With r2SCAN+rVV10, we obtain for AgSi2P3 in Cc (temperature: 300) an isotopically pure average lattice thermal conductivity at 300 K (r2SCAN, BTE) of 9.42 W/(m·K), a four-phonon contribution to the total scattering rate of heat-carrying phonons at 300 K (BTE, r2SCAN) of 9.6 % and a cutoff MFP giving half of the total lattice thermal conductivity at 300 K by the BTE with the r2SCAN meta-GGA of 317.8 nm.

Calculations on Zn2SiS2 in Imm2 (temperature: 300) with r2SCAN yield an isotopically pure average lattice thermal conductivity at 300 K (r2SCAN, BTE) of 15.75 W/(m·K), a four-phonon contribution to the total scattering rate of heat-carrying phonons at 300 K (BTE, r2SCAN) of 12.8 % and a cutoff MFP giving half of the total lattice thermal conductivity at 300 K by the BTE with the r2SCAN meta-GGA of 212.8 nm.

With r2SCAN, we obtain for Ba4Ca2Sn9O24 (barium calcium tin oxide) in C2/m (temperature: 300) an isotopically pure average lattice thermal conductivity at 300 K (r2SCAN, BTE) of 5.20 W/(m·K), a four-phonon contribution to the total scattering rate of heat-carrying phonons at 300 K (BTE, r2SCAN) of 3.2 % and a cutoff MFP giving half of the total lattice thermal conductivity at 300 K by the BTE with the r2SCAN meta-GGA of 50.6 nm.

Calculations on ordered Rb0.75K0.25GaO2 in P2_12_12_1 (temperature: 300) with r2SCAN+rVV10 yield an isotopically pure average lattice thermal conductivity at 300 K (r2SCAN, BTE) of 1.05 W/(m·K), a four-phonon contribution to the total scattering rate of heat-carrying phonons at 300 K (BTE, r2SCAN) of 25.8 % and a cutoff MFP giving half of the total lattice thermal conductivity at 300 K by the BTE with the r2SCAN meta-GGA of 9.4 nm.

With r2SCAN, we obtain for LiAlW4Si7N16 in R3m (temperature: 300) an isotopically pure average lattice thermal conductivity at 300 K (r2SCAN, BTE) of 97.37 W/(m·K), a four-phonon contribution to the total scattering rate of heat-carrying phonons at 300 K (BTE, r2SCAN) of 1.6 % and a cutoff MFP giving half of the total lattice thermal conductivity at 300 K by the BTE with the r2SCAN meta-GGA of 300.7 nm.

With r2SCAN, we obtain for indium beta-alumina (InAl11O17) (temperature: 300) an isotopically pure average lattice thermal conductivity at 300 K (r2SCAN, BTE) of 6.94 W/(m·K), a four-phonon contribution to the total scattering rate of heat-carrying phonons at 300 K (BTE, r2SCAN) of 11.0 % and a cutoff MFP giving half of the total lattice thermal conductivity at 300 K by the BTE with the r2SCAN meta-GGA of 18.6 nm.

Calculations on Mg5Ga6O14 in Pmma (temperature: 300) with r2SCAN yield an isotopically pure average lattice thermal conductivity at 300 K (r2SCAN, BTE) of 14.48 W/(m·K), a four-phonon contribution to the total scattering rate of heat-carrying phonons at 300 K (BTE, r2SCAN) of 3.5 % and a cutoff MFP giving half of the total lattice thermal conductivity at 300 K by the BTE with the r2SCAN meta-GGA of 36.9 nm.

Calculations on TmYO2BrCl in P3m1 (temperature: 300) with r2SCAN+D4 yield an isotopically pure average lattice thermal conductivity at 300 K (r2SCAN, BTE) of 12.04 W/(m·K), a four-phonon contribution to the total scattering rate of heat-carrying phonons at 300 K (BTE, r2SCAN) of 6.0 % and a cutoff MFP giving half of the total lattice thermal conductivity at 300 K by the BTE with the r2SCAN meta-GGA of 45.5 nm.